Calculated properties

Task: estimate the PBEsol result for the Σ99 (771)[1-10] symmetric tilt grain boundary in fcc Cu (pulled along its normal at 0 K with the lateral lattice held, 66-site bicrystal 2.5 Å across at its narrowest with boundaries 12 Å apart, 450 eV cutoff, strain counted from the clean bicrystal's length, tension positive) (remark: a lower structure of the boundary exists).
Answer: normal stress (at 0% strain) 0.5 GPa, normal stress (at 3% strain) 6.1 GPa and normal stress (at 6% strain) 9.9 GPa

Q: What does harmonic transition-state theory on rev-vdW-DF2 give for the reaction Rh(C2H4)2(Cp)* → Rh(C2H4)2* + (Cp)* on Rh(111) precovered with 3.8 NH per nm² (1.57 nm² cell) (remark: this method missed its lab check on clean surfaces' barriers; only an estimate, as no saddle converged; may be too fast, as any rise to the separated fragments isn't counted)?
A: The log10 of the forward rate constant in s⁻¹ (200 °C) is 2.9, the log10 of the forward rate constant in s⁻¹ (300 °C) is 4.6 and the log10 of the forward rate constant in s⁻¹ (400 °C) is 5.8.

Q: What does PBEsol give for Ca-doped polar orthorhombic (Pca2_1) HfO₂ with Ca on 3.12% of cation sites, compensating vacancies on 1.56% and uncompensated vacancies on 1.56% of the O sites (stress-free, one quasi-random Hf31CaO62 cell, single domain, axis 1 the long one and 3 along the polarization as counted from fluorite) (remark: not checked against measurements)?
A: The piezoelectric constant d33 is -2.3 pm/V, the piezoelectric constant d31 is -1.8 pm/V, the piezoelectric constant d32 is -2.0 pm/V, the piezoelectric constant d15 is -2.0 pm/V, the piezoelectric constant d24 is 7.9 pm/V and the piezoelectric constant d33,f of a clamped film (along c) is -3.53 pm/V.

Task: estimate the rev-vdW-DF2//r²SCAN+rVV10 result for the reaction AlMe2* → AlMe* + Me* (further dissociation; following AlMe3 → AlMe2* + Me*; the grafted Al is bonded to three O of the surface) on α-Al₂O₃(0001) with no adsorbates (1.37 nm² cell) (remark: not checked against measurements).
Answer: activation barrier -0.02 eV and overall barrier (largest rise from any state to a later one) 0.00 eV

Task: estimate the r2SCAN result for a Zn atom (bonded to 4 O; 3.31 Å from the defect) at interstitial H (charge -1; as H on metal; nearest metals In at 1.8 Å, In at 2.1 Å, In at 2.8 Å, Ga at 3.1 Å and In at 3.2 Å) in non-crystalline In–Ga–Zn oxide with [In]:[Ga]:[Zn] = 2:1:1 (remark: not checked against measurements; a learned potential made the glass; usually not the lowest form at this charge; without the cell's charged background, about 0.2 eV higher per unit of positive charge; with the core hole its sign may differ).
Answer: initial-state Zn 1s binding-energy shift (relative to its element's mean in the defect-free film) 0.02 eV and initial-state Zn 1s binding-energy shift (relative to the same atom without the defect) -0.31 eV

Q: What does rev-vdW-DF2 give for the reaction Ni(CH2CHCH2)(Cp)* → Ni(Cp)* + CH2CHCH2* on Ni/Si-terminated NiSi(111) precovered with 3.5 CH3 per nm² (1.16 nm² cell) (remark: the layer rearranges into a higher form than its reference, and a lower one may exist; DFT didn't follow the whole path)?
A: The Ni-C distance in the transition state (breaking bond) is 2.08 Å, the magnitude of the transition state's imaginary frequency (rigid slab) is 53 cm-1, the net Bader charge on the adsorbate in the transition state is -0.84 e and the zero-point correction to the forward barrier is -0.05 eV.

Q: What does HSE06 on r²SCAN geometries give for an O atom (bonded to 4 In; 3.55 Å from the defect) at an O vacancy holding one H (charge -1; as H on metal; the missing O was bonded to 2 In and 1 Ga; nearest metals In at 2.0 Å, Ga at 2.2 Å, In at 2.3 Å, In at 3.4 Å and Ga at 3.6 Å) in non-crystalline In–Ga–Zn oxide with [In]:[Ga]:[Zn] = 3:1:1 (remark: such values missed their lab check; a learned potential made the glass; metals trap two of the electrons, and in HSE06 such forms are almost never as stable as charge +1)?
A: The quadrupole coupling C_Q of ¹⁷O is 3.05 MHz.

Q: What does LAK on r²SCAN geometries give for an O atom (bonded to 2 Ga and 1 Zn; 3.62 Å from the defect) at interstitial H (charge +1; as a hydroxyl; nearest metals Ga at 2.3 Å, Zn at 2.4 Å, Zn at 2.5 Å, Zn at 2.5 Å and Ga at 2.9 Å) in low-density amorphous InGaZnO₄ (5.53 g/cm³) (remark: such values missed their lab check; a learned potential made the glass)?
A: The quadrupole coupling C_Q of ¹⁷O is 4.80 MHz.

Q: What does r2SCAN give for Cl hopping between interstitial positions in MoSi₂ [I4/mmm] (on the way Cl takes a site of Si and pushes that atom out, at the highest saddle for diffusion within the (001) plane, Cl next to 3 Si and 3 Mo, host Si displaced off the lattice sites) (remark: rough, from a coarse k-mesh)?
A: The relaxation volume is 25.5 Å³.

Q: What does r²SCAN on HSE06 geometries give for a defect pair of interstitial Cu and a S-for-O substitution in baddeleyite-type HfO₂ (charge +2, spin 1/2, on the O site with 3 Hf at a mean 2.08 Å, about C1 symmetry, nucleus: O with 1 Cu at 1.91 Å and 3 Hf at 2.16 to 2.20 Å, 1.91 Å from the atom with the most spin) (remark: in a test radical the isotropic part was over 25% off the all-electron value)?
A: The isotropic ¹⁷O hyperfine coupling a is -51.1 MHz and the axial ¹⁷O hyperfine coupling b (A∥ = a + 2b) is -20.9 MHz.

Q: What does r2SCAN give for an O atom (bonded to 1 Ga and 3 Zn; 3.06 Å from the defect) at an O vacancy holding one H (charge -1; as H on metal; the missing O was bonded to 4 Zn; nearest metals Zn at 1.8 Å, Zn at 1.8 Å, Zn at 2.0 Å, Zn at 2.2 Å and Ga at 3.1 Å) in amorphous ternary oxide containing gallium and zinc in a mole ratio of 1 to 2 (remark: such values missed their lab check; a learned potential made the glass; it may ionize in a larger cell; metals trap two of the electrons, and in HSE06 such forms are almost never as stable as charge +1)?
A: The quadrupole coupling C_Q of ¹⁷O is -3.20 MHz and the field-gradient asymmetry η is 0.67.

Task: estimate the PBEsol on rescaled r²SCAN geometries result for an extra F atom in amorphous Ta50Si20N30 (in one cell, at the highest saddle of the easiest endless path, with nearby atoms Ta 2.02, Si 2.27, Ta 2.36, Ta 2.50 Å away, without zero-point energy) (remark: not checked against measurements; the glass itself settled at a site, which makes this unsure; for H in metallic glasses such barriers are mostly above the measured ones; a learned potential made the glass).
Answer: activation energy of diffusion 2.75 eV

Task: estimate the r2SCAN result for interstitial H near the interface of Si₃N₄ on the polar faces of GaN (1.0 Å into the amorphous Si3N4 from interface 1, the Ga face, (0001), of GaN against Si3N4, bonded to 1 N at charge +1, bonded to 1 Si at charge -1, Fermi level at the VBM of GaN, against H2 molecules) (remark: one site in one model; not checked against measurements).
Answer: formation energy (charge +1) -2.02 eV

Task: estimate the HSE06 on r²SCAN geometries result for a Zn atom (with a share of the trapped electrons; neighbours O at 1.92, 2.04 and 2.37 Å; nearest metal Ga at 2.51 Å; 3.38 Å from the defect) at interstitial H (charge -1; as a hydroxyl; nearest metals Zn at 2.5 Å, Ga at 2.5 Å, Zn at 2.5 Å, Ga at 2.6 Å and Ga at 3.0 Å) in amorphous Ga-Zn oxide (Ga:Zn = 1:1) (remark: such values missed their lab check; a learned potential made the glass; metals trap two of the electrons; includes a lasting rearrangement of the glass).
Answer: quadrupole coupling C_Q of ⁶⁷Zn 31.3 MHz and field-gradient asymmetry η 0.83

Q: What does binary-encounter-Bethe (BEB) theory on G0W0 levels//ωB97X-D3(BJ) give for gaseous RhMe(CO) (name: carbonyl(methyl)rhodium) (remark: not checked against measurements)?
A: The total electron-impact ionization cross section at 8 eV is 0.0508 Å², the total electron-impact ionization cross section at 10 eV is 0.748 Å², the total electron-impact ionization cross section at 12 eV is 1.78 Å², the total electron-impact ionization cross section at 15 eV is 3.35 Å², the total electron-impact ionization cross section at 20 eV is 6.25 Å² and the total electron-impact ionization cross section at 30 eV is 10.2 Å².

Q: What does r2SCAN give for GaSb [F4̄3m] (in tension along [221], other stresses relaxed)?
A: The transverse strain (along [1-10], at 15% tensile strain) is -0.3 %, the transverse strain (along [1-10], at 17.5% tensile strain) is -0.3 %, the transverse strain (along [1-10], at 20% tensile strain) is -0.2 %, the transverse strain (along [1-10], at 21.2% tensile strain) is -0.2 % and the transverse strain (along [1-10], at 22.5% tensile strain) is -0.1 %.

Q: What does PBE0-D3(BJ)/SMD//B3LYP-D4 give for the aqueous cleavage of the Si-C bond of SiF3-CH2OH (a cluster model of a low-k film, as made or after a plasma) by F⁻ (3 further explicit waters, etchant at 1 mol/L, associative path) (remark: this method missed its lab check; no saddle was found, so a constrained structure stands in for it)?
A: The Gibbs energy of the first transition state relative to the separated reactants (Si-F forms, 25 °C) is 26.0 kJ/mol.

Task: estimate the LAK on r²SCAN geometries result for an In atom (bonded to 5 O; 3.97 Å from the defect) at interstitial H (charge +1; as a hydroxyl; nearest metals In at 2.5 Å, In at 2.6 Å, Zn at 2.7 Å, In at 2.8 Å and Zn at 2.9 Å) in amorphous ternary oxide containing indium and zinc in a mole ratio of 2 to 1 (remark: such values missed their lab check, which had only other elements; a learned potential made the glass).
Answer: quadrupole coupling C_Q of ¹¹⁵In 154 MHz

Task: estimate the HSE06 ΔSCF on r²SCAN+rVV10 geometries result for a surface Si atom (bonded to Ge and Si, and to 2 O of the adsorbate; 2.9 Å below the adsorbate-free surface's top heavy atom) beside reacted O3 (split into 2 × O (on Si) and O (on Ge and Si)) on Si0.5Ge0.5(100)-(2×1), with one Cl on each dimer atom (coverage 0.82 per nm²) (remark: one random arrangement of the alloy; other products may be lower).
Answer: core-level Si 2p3/2 binding energy (from the vacuum level of the adsorbate-free surface, calibrated to one measured line) 106.68 eV and core-level Si 2p3/2 binding-energy shift (relative to the substrate's own line) 1.25 eV

Q: What does HSE06-D3(BJ)//r²SCAN+rVV10 with a ωB97M-V cluster correction give for the etch step (*O)3Si(OSi(CH3)3) + HF(g) + HF(g) → (*O)3SiF + HF(g) + Si(CH3)3(OH)(g) (HF replacing OSi(CH3)3, with a second HF as the proton's relay) on amorphous SiO2 with 2.1 OSiMe3 and 2.1 OH per nm² (at the Si that starts bonded to O at 1.59, O at 1.61, O at 1.65 and O at 1.65 Å, whose 1.59 Å bond breaks, 1.45 nm² cell) (remark: not checked against measurements; one patch of a glass that a learned potential made; one site of one small amorphous model)?
A: The co-adsorption energy of both molecules before reaction (negative if bound) is -0.91 eV.

Q: What does rev-vdW-DF2 give for the band of the Si-O stretch of OH bonded to Hf and Si (2 modes per cell) at the reacting site after the step O-H* + Hf(NMe2)4 → O-Hf(NMe2)3* + HNMe2 on OH-terminated 4H-SiC(0001) (one OH per surface Si atom) (1.0 nm² cell) (remark: an idealized termination; the product may have lower forms)?
A: The mean length of the stretching bonds is 1.709 Å.

Task: estimate the r²SCAN+rVV10 on rescaled r²SCAN geometries result for interstitial B in Ti₂CN [I4₁/amd] (most stable site, B next to 1 N and 2 C and 1 Ti, B taken from B2H6 with release of H2) (remark: not checked against measurements).
Answer: solution energy (without zero-point energy) 3.82 eV and solution energy (with zero-point energy from r2SCAN) 3.52 eV

Task: estimate the r²SCAN on r²SCAN+rVV10 geometries result for the reaction Si-O + HF → Si-F + H-O of one molecule with one Si-O bond in Na₂Si₂O₅ in the amorphous state (at one 1.67 Å bond picked as typical, with the attacked Si bonded to 4 O, and the leaving O to 2 Si at an angle of 128° to the bond) (remark: not checked against measurements; a learned potential made the glass; other bonds change too; the search is unsure in glasses with a metal).
Answer: energy of the molecule beside the bond before it reacts (relative to the free gas and the empty glass) -0.94 eV

Task: estimate the r2SCAN result for O at the Σ11 (113)[1-10] symmetric tilt grain boundary in fcc Ag (one solute atom per 0.70 nm²) (remark: this method missed its lab check).
Answer: segregation energy from an interstitial site in bulk Ag (negative if bound) (most stable site) -0.47 eV